{"compound": "fluorinated hexagonal (wurtzite) ZnO(10-10) with a surface F density of 11.9 nm⁻²", "system": "surface Zn atom (bonded to H, 2 F and 2 O; 0.9 Å below the adsorbate-free surface's top heavy atom) beside reacted B2H6 (rearranged), θ = 0.75 nm⁻²", "method": "r²SCAN+rVV10", "remark": "the surface is metastable, as it has a lower form; other products may be lower", "bonded Zn–H distance [Å]": 1.71, "minimum Zn–F bond length [Å]": 1.95, "longest Zn–F bond length [Å]": 2.18, "minimum Zn–O bond length [Å]": 2.02, "longest Zn–O bond length [Å]": 2.18}